Calculations on O_{N} in willemite-II N4Si3 (I-43d, #220) (1 out of 16) with mBJ (remark: doubtful) yield a total spin moment per cell of 0.250 μB and a maximum local spin moment of 0.016 μB.
With PBE0, we obtain for a neutral Mo interstitial in Mo2S3Se (P3m1) (24-atom cell) (remark: doubtful) a total spin moment per cell of 0.500 μB and a maximum local spin moment of 0.147 μB.
With vdW-DF, we obtain for Sr substituting for La in Ba2LaNbO6 (C2/m) (1 in 4) a total spin moment per cell of 0.962 μB and a maximum local spin moment of 0.075 μB.
Calculations on Br_{O} in CdI2-type O2Pt (1 out of 18) with LDA (remark: doubtful) yield a total spin moment per cell of 0.407 μB and a maximum local spin moment of 0.067 μB.
With PW91, we obtain for In_{Zn} in Se3TeZn4 (P-43m, #215) (1 out of 16) (remark: doubtful) a total spin moment per cell of 0.926 μB.
Calculations on neutral Va_{Al} (6-fold site) in Al2Ga2GeO8 (Cm, #8) (26 atoms/cell) with RPBE yield a total spin moment per cell of 3 μB and a maximum local spin moment of 0.413 μB.
Calculations on Ti_{Al} in cubic AlF3 (1 out of 8) with rSCAN yield a total spin moment per cell of 1 μB and a maximum local spin moment of 0.831 μB.
Calculations on a neutral H vacancy in Sr2FeH6 (Fm-3m) (36-atom cell) with PBEsol yield a total spin moment per cell of 1 μB and a maximum local spin moment of 0.605 μB.
With PW91, we obtain for a zinc dopant on a boron site in c-boron nitride (with 12.5% zinc) (remark: doubtful) a total spin moment per cell of 0.000 μB and a maximum local spin moment of 0.000 μB.
Calculations on neutral Va_{S} (site 2 of 3) in a sheet of SSeZr (24 atoms/cell) with PBE (remark: doubtful: the moment doesn't fit the electron count, so bands are partly filled on this k-mesh) yield a total spin moment per cell of 1.48 μB and a maximum local spin moment of 0.145 μB.
With PBEsol, we obtain for Cu_{Ca} in CaLi3MnN3 (R-3, #148) (1 out of 4) (remark: doubtful: the moment doesn't fit the electron count, so bands are partly filled on this k-mesh) a total spin moment per cell of 0.880 μB and a maximum local spin moment of 1.536 μB.
Calculations on N_{O} (site 4 of 4) in MgO4Zn3 (Pm, #6) (dopant: N, 6.25%) with PBE (remark: doubtful) yield a total spin moment per cell of 1 μB and a maximum local spin moment of 0.468 μB.
Calculations on Ti substituting for Ga (site 3 of 6) in Ga3AsSb2 (Pm) (1 in 12) with PBEsol (remark: doubtful: the moment doesn't fit the electron count, so bands are partly filled on this k-mesh) yield a total spin moment per cell of 0.778 μB and a maximum local spin moment of 0.501 μB.
With PBEsol, we obtain for Te substituting for Cl in ScCl3 (R-3) (under +1.5% of biaxial strain in the (0001) plane, 1 in 24) a total spin moment per cell of 1 μB and a maximum local spin moment of 0.781 μB.
With PBE, we obtain for Mg_{Sc} (4-fold site) in AlGaO6Sc2 (Cm, #8) (dopant: Mg, 12.5%) a total spin moment per cell of 1 μB and a maximum local spin moment of 0.659 μB.
With AM05, we obtain for neutral Va_{Sc} in rocksalt NSc (Fm-3m, #225) (32 atoms/cell) (remark: doubtful: the moment doesn't fit the electron count, so bands are partly filled on this k-mesh) a total spin moment per cell of 0.893 μB and a maximum local spin moment of 0.078 μB.